Simulation summary

compound & case & theory & remark & result \\
\hline
slab model of the orthorhombic Pca21 HfO2 (111) surface (free-standing, 2 cation layers) & polar axis c, with 4 × (O replaced by 2 F) on each face per 45 Å² cell, faces named by its polarization as cut & r²SCAN+rVV10 & not checked against measurements; the film left that phase as it relaxed, and what it became depends on the search; the phase may yet survive in DFT & mean bond length in cation layer 1 (counted from the polarization's positive face) 2.107 Å; mean bond length in cation layer 2 (counted from the polarization's positive face) 2.088 Å \\
Ge on In's site with added H near the interface of amorphous HfO2 on amorphous In2O3 & 3.1 Å into the amorphous In2O3 from interface 1 & hybrid DFT (HSE06) & one site in one model & net spin moment (charge state +4) 0.00 μB \\
a-In-Ga-Zn-O (In:Ga:Zn = 1:4:1) containing an H_i defect & 174-atom sample no. 3, Fermi level at the conduction band minimum, against ½H2 & DD-PBE0 & a learned potential made the glass; not checked against measurements; includes a lasting rearrangement of the glass & formation energy at the most stable site (charge -1, as a hydroxyl beside two trapped electrons) -0.49 eV \\
the aqueous equilibrium [Ti(OH)4(H2O)2] + C4H4O4 ⇌ [TiO(C4H2O4)(H2O)3] + 2 H2O & ligand, in any protonation state: maleate & PBE0-D3(BJ)/SMD//B3LYP-D4 with no outer waters & not checked against measurements, and ωB97M-V/SMD's mean absolute error on binding constants is 8.1 log units & log10 of the equilibrium constant at 25 °C 7.4 \\
AlH3(N(CH3)3) adsorbed on Al-terminated RuAl(100) & - & r²SCAN+rVV10//rev-vdW-DF2 & the same calculation in rev-vdW-DF2 missed its lab check & adsorption energy (negative if bound) -2.33 eV; formation energy (against Al(s), CH4(g), NH3(g) and H2(g)) 0.60 eV \\
t-phase Hf0.5Zr0.5O2 (P42/nmc) with 6.25% Sc (cation-site basis) and 1.56% compensating O vacancies (O-site basis) & clamped to the polar phase's (001) plane at -2% biaxial strain, in its own lowest orientation, one quasi-random Hf15Zr15Sc2O63 cell & DFT-PBEsol & not checked against measurements & shortest edge of the pseudocubic cell 4.933 Å; middle edge of the pseudocubic cell 5.092 Å; longest edge of the pseudocubic cell 5.128 Å \\
a shorted capacitor of tetragonal (P4mm) KNbO3 (001) between TiN(001) electrodes & 17 cation planes thick, ending in KO, rock-salt TiN strained to fit the film, abrupt single-domain model, polarity named as it started & TASK on r²SCAN+rVV10 geometries & not checked against measurements; the electrode is strained by up to 6.0%; the film lost most of its polarization as it relaxed; carriers spilled into the film in r2SCAN+rVV10, so barriers and fields reflect a pinned band edge, not the interface; rough, as the potential in the film isn't linear & out-of-plane electric field in the film (negative if it opposes the polarization) 0.1 MV/cm \\
NiCp2 adsorbed on Si-terminated NiSi2(111) & - & RPBE//rev-vdW-DF2 & the same calculation in rev-vdW-DF2 missed its lab check & adsorption energy (negative if bound) -0.12 eV; formation energy (against Ni(s), CH4(g) and H2(g)) 13.84 eV \\
5-layer stack of BN in Ab Bc Ca Ac Ca stacking & sites lettered from the bottom, anions in capitals & rev-vdW-DF2 with spin-orbit coupling & not checked against measurements & conduction band minimum relative to the vacuum above (at M) -1.809 eV; share of the conduction band minimum on layer 1 from the bottom 2 %; share of the conduction band minimum on layer 2 from the bottom 12 %; share of the conduction band minimum on layer 3 from the bottom 34 %; share of the conduction band minimum on layer 4 from the bottom 40 %; share of the conduction band minimum on layer 5 from the bottom 11 % \\
rutile TiO2 with 1 Mg for Ti and 1 O vacancy in 12 formula units & lowest arrangement found, stress-free, space group Pm, the ideal rutile cell's axes a ≤ b, single domain at 0 K and fixed strain & DFT (LDA) & the same calculation in r2SCAN+rVV10 missed its lab check; the cell is polar, so this may be a frozen ferroelectric's response; undoped rutile TiO2 comes out much too soft & lowest principal static permittivity 92.4; middle principal static permittivity 112; highest principal static permittivity 259 \\
free-standing rutile (P42/mnm) TiO2(001) slab with 10 cation layers & 2×2 cell, with 8 H2O taken up on each face per 84 Å² cell & LDA on r²SCAN+rVV10 geometries & not checked against measurements; sensitive to the arrangement of H & magnitude of the difference between its faces' vacuum levels 0.01 eV \\
gas-phase DEA channel CHF=CF + e⁻ → CHFC⁻ + F & parent molecule: 1,2-difluorovinyl radical & B2GP-PLYP-D3(BJ)//ωB97X-D3(BJ) & not checked against measurements & thermochemical threshold energy at 0 K 2.58 eV \\
one Ga atom on a free-standing octahedral (1T) TiS2 monolayer missing one S atom from the upper face and a nearest S atom from the lower face & where it lands & r²SCAN+rVV10 & - & Bader charge of Ga 0.70 e; shortest Ga-S distance 2.60 Å \\
hydroxylated α-Al2O3(0001) with a bridging OH density of 15.3 nm⁻² & band of the O-H stretch of OH bonded to two Al (the higher in wavenumber of 2 such; 2 modes per cell) at the reacting site before the step O-H* + SiH2Cl2 → O-SiH2Cl* + HCl, 1.4 nm² cell & DFT-PBEsol & not checked against measurements & infrared intensity (per cell, field normal to the surface) 23 km/mol \\
c-Si & interstitial molybdenum, net spin 1 μB at charge +1 and 0 μB at charge 0 & hybrid DFT (HSE06) & such barriers missed their lab check, and real ones can be far lower & Marcus capture barrier (hole capture at charge 0) 0.14 eV \\
decomposition of CH3CH2OH* to CH3CH2O* + H* over Ru(0001) in the presence of coadsorbed cyclopentadienyl (Cp) at 1.9 nm⁻² & 1.59 nm² cell & optB88-vdW//rev-vdW-DF2 & not checked against measurements & reaction energy (each species adsorbed separately) -0.65 eV \\